Within r2SCAN meta-GGA, RhBa4O6 (I4/mmm, No. 139) is found to have a Ba 5p orbital occupancy per atom of 5.9, a centroid of the occupied Ba 5p PDOS (E_F = 0) of -11.52 eV, a Rh 4d orbital occupancy per atom of 7.0, a centroid of the occupied Rh 4d PDOS (E_F = 0) of -3.59 eV, an O 2p orbital occupancy per atom of 5.2 and a centroid of the occupied O 2p PDOS (E_F = 0) of -2.27 eV.
Within r2SCAN+U+rVV10, Cr2O5 (Cmcm) is found to have a mean Bader atomic volume of chromium of 7.3 Å3 and a mean Bader atomic volume of oxygen of 16.0 Å3.
NpIn2O6 (P42/mnm, No. 136) was studied in HSE06 hybrid DFT, where its calculated minimum direct band gap equals 3.36 eV.
Ni9FeV2 (P4/mmm, No. 123) was studied in r2SCAN meta-GGA, where its ΔE_f equals -0.1 eV per atom.